| Crystal | Space group | System | Method | Remark | ΔE vs. Fm3̄m order [meV per atom] |
|---|---|---|---|---|---|
| ScAgIn2 | P4/mmm | P4/mmm order with 67% unlike pairs | r²SCAN | doubtful: the cells may differ in a second way, such as a distortion that only some of them made, so their differences needn't come from the stated change | -125.1 |
| strontium aluminum niobate (Sr₂AlNbO₆) | P4/mmm | P4/mmm order with 33% unlike pairs | r²SCAN | - | 61.48 |
| Ba₂ZrGeO₆ | P4/mmm | P4/mmm order with 33% unlike pairs | MACE-MPA-0 (machine-learned potential) | - | 50.71 |
| barium magnesium tungstate (Ba₂MgWO₆) | P4/mmm | P4/mmm order with 67% unlike pairs | RPA@r²SCAN | - | 100.8 |
| VRu₂Ga | P4₂/mmc | - | MS0 | - | 85.21 |
| MgSnF6 | P4/mmm | P4/mmm order with 67% unlike pairs | r²SCAN | - | 85.73 |
| LiBa₂PtO₆ | P4/mmm | P4/mmm order with 67% unlike pairs | PET-OMAD-S (machine-learned potential) | - | 168.5 |
| Fe₆AlSnC₂ | P4/mmm | P4/mmm order with 67% unlike pairs | RPA@PBEsol | doubtful: it includes the strain energy of another functional's geometry | -0.023 |
| Na₂ScRuO₆ | P4/mmm | P4/mmm order with 33% unlike pairs | vdW-DF | doubtful: it includes the strain energy of another functional's geometry | 129.5 |
| InFeIr₂ | P4/mmm | P4/mmm order with 67% unlike pairs | r²SCAN | doubtful: it includes the strain energy of another functional's geometry | 37.55 |
| MgPd₂Zn | P4/mmm | P4/mmm order with 33% unlike pairs | SevenNet-0 (machine-learned potential) | - | -13.20 |
| ScCo₂Sn | P4/mmm | P4/mmm order with 67% unlike pairs | HSE06 | doubtful: it includes the strain energy of another functional's geometry | 114.4 |
| magnesium hexafluorozirconate (MgZrF₆) | P4/mmm | P4/mmm order with 33% unlike pairs | HISS | doubtful: it includes the strain energy of another functional's geometry | 294.5 |
| Ir₂ZnAl | Pm3̄m | - | LDA | doubtful: it includes the strain energy of another functional's geometry | -5.259 |
| CrAlF₆ | P4/mmm | P4/mmm order with 67% unlike pairs | LDA+U | doubtful: it includes the strain energy of another functional's geometry | 7.939 |
| Ba₂TlSbO₆ | P4/mmm | P4/mmm order with 33% unlike pairs | vdW-DF3-opt2 | doubtful: it includes the strain energy of another functional's geometry | 52.23 |
| MgZrNi₂ | P4/mmm | P4/mmm order with 33% unlike pairs | vdW-DF2 | doubtful: it includes the strain energy of another functional's geometry | 38.84 |
| Ti2MoRh | Pm-3m | - | LDA | doubtful: it includes the strain energy of another functional's geometry | 6.344 |
| barium iron niobate (Ba₂FeNbO₆) | P4/mmm | P4/mmm order with 33% unlike pairs | PET-OMat-S (machine-learned potential) | - | 30.34 |
| ZrPt₂In | P4₂/mmc | - | r²SCAN+SOC | doubtful: it includes the strain energy of another functional's geometry | 114.0 |
| K₂HfTaO₆ | P4/mmm | P4/mmm order with 67% unlike pairs | SCAN+rVV10 | doubtful: it includes the strain energy of another functional's geometry | 9.385 |
| Ba₂TiSnO₆ | P4/mmm | P4/mmm order with 33% unlike pairs | vdW-DF2 | doubtful: it includes the strain energy of another functional's geometry | 15.72 |
| Ca₆SnSiO₂ | P4/mmm | P4/mmm order with 33% unlike pairs | PET-OMat-S (machine-learned potential) | - | -4.105 |
| ScCu2Zn | P4/mmm | P4/mmm order with 33% unlike pairs | PET-OMAD-S (machine-learned potential) | - | 89.88 |
| Pt₆CuSb | P4/mmm | P4/mmm order with 67% unlike pairs | vdW-DF3-opt1 | doubtful: it includes the strain energy of another functional's geometry | -9.351 |
| strontium aluminum tantalate (Sr₂AlTaO₆) | P4/mmm | P4/mmm order with 67% unlike pairs | PET-OMat-S (machine-learned potential) | - | 46.40 |
| ZrTiCo₂ | P4/mmm | P4/mmm order with 33% unlike pairs | RPA@PBEsol | doubtful: it includes the strain energy of another functional's geometry | 9.436 |
| Ba₆ScPbO₂ | P4/mmm | P4/mmm order with 33% unlike pairs | PET-OMat-S (machine-learned potential) | - | -9.531 |
| Hf₆ZrTiN₂ | P4/mmm | P4/mmm order with 33% unlike pairs | HSE06 | doubtful: it includes the strain energy of another functional's geometry | -9.108 |
| VCo₂Ga | P4/mmm | P4/mmm order with 33% unlike pairs | BEEF-vdW | doubtful: it includes the strain energy of another functional's geometry | 71.03 |
| ZnMoF6 | P4/mmm | P4/mmm order with 33% unlike pairs | PET-OMat-S (machine-learned potential) | - | 173.7 |